Simulation summary

DFT (r2SCAN) gives ferrous selenide (P42/mnm) a current spin polarization along the optimal direction of 0.00 %, a max. AM spin splitting of 0.00 eV, an avg. altermagnetic splitting ΔE_avg of 0.000 eV and an energy of the lowest non-altermagnetic order relative to the lowest altermagnetic order of -3.9 meV per magnetic atom.
DFT (r2SCAN) predicts that O2TeZr2 (I4/mmm) has a shear modulus of 72 GPa and an E of 186 GPa.
DFT (r2SCAN) gives CaMnN2Zn (P3m1) a net magnetization of 0.00 Bohr magnetons per atom.
GW (G0W0 from r²SCAN) gives Sc4SiS8 (F-43m) a computed band gap of 1.81 eV.
hybrid DFT (HSE06) gives κ-aluminium oxide a computed band gap of 7.00 eV. When Al2O3 (α (corundum), R-3c) is measured, the band gap is 9.0 eV (approximate value).
r²SCAN+rVV10 predicts that GePb3Sn2Te6 (P-3m1) has a bulk modulus B0 of 47 GPa.
DFT (r2SCAN) predicts that HfNbSi2 (P21/m) has a net magnetization of 0.00 Bohr magnetons per atom.
DFT (r2SCAN) predicts that CuFeMnRuTi2 (P4mm) has a mass per unit volume of 7.58 g/cm³, an energy relative to competing phases of 44 meV/atom, a cohesive energy of 4.93 eV per atom and a density of states at the Fermi level of 0.43 per eV per atom.
r²SCAN+DMFT at 600 K, paramagnetic predicts that K2S5V2 (C2/c) (double counting: following, bands: r2scan, kelvin: 600) has a DMFT band gap in the paramagnetic phase of 0.0 eV, a largest PM-state long-lived site magnetic moment along one axis calculated with DMFT of 0.81 μB and a maximum DMFT instantaneous local moment √⟨m_z²⟩ of 1.83 μB.
DFT (r2SCAN) predicts that LaYMgO4 (P21/c) has a mass per unit volume of 5.57 g/cm³, an energy relative to competing phases of 82 meV/atom and a cohesive energy of 6.48 eV per atom.
DFT (r2SCAN) predicts that GeRu3 (P63/mmc) has a net magnetization of 0.00 Bohr magnetons per atom.
r²SCAN+rVV10 predicts that Cr2I2SSe (P21/m) has a mass per unit volume of 4.89 g/cm³, an energy relative to competing phases of 10 meV/atom and a cohesive energy of 3.50 eV per atom.
r²SCAN+rVV10 predicts that FeTa2Te6 (C2/m) has a mass per unit volume of 8.27 g/cm³, an energy relative to competing phases of 52 meV/atom, a cohesive energy of 4.34 eV per atom and a density of states at the Fermi level of 0.37 per eV per atom.
r²SCAN+rVV10 gives CuGaP (P63/mmc) an atomic volume of 15.1 Å³ per atom.
DFT (r2SCAN) gives BaCu4N2 (P-1) a heat of formation of -0.18 eV per atom.
r²SCAN+rVV10 predicts that AuGaS2 (Ibam) has a heat of formation of -0.54 eV per atom.
DFT (r2SCAN) predicts that GaMo3O6 (R3) has a net magnetization of 0.00 Bohr magnetons per atom.
DFT (r2SCAN) gives Ca5VP4 (P3m1) a heat of formation of -1.04 eV per atom.
DFT (r2SCAN) gives pyrochlore gadolinium zirconate a maximum local magnetic moment of 6.86 μB, a volume magnetization μ0M of 0.00 T and an energy of the lowest non-ferromagnetic order relative to the ferromagnetic state of -2 meV per magnetic atom.
DFT (r2SCAN) predicts that YAl2O3N (Cmcm) has a shear modulus of 144 GPa and an E of 357 GPa.
DFT (r2SCAN) predicts that Mg2O4Ta (P1) (spin-paired calculation) has a computed smallest valence-to-conduction band separation at the same k-point of 0.82 eV.
DFT (r2SCAN) predicts that Ba2NbO6Rh (Fm-3m) has a high-frequency dielectric constant ε∞ (r2SCAN) of 6.55.
DFT (r2SCAN) gives IrLaO5Y (C2/m) a computed band gap of 0.14 eV.
DFT (r2SCAN) gives Ba3TiN3 (P63/m) (remark: the magnetic order is undecided) a net magnetization of 0.08 Bohr magnetons per atom.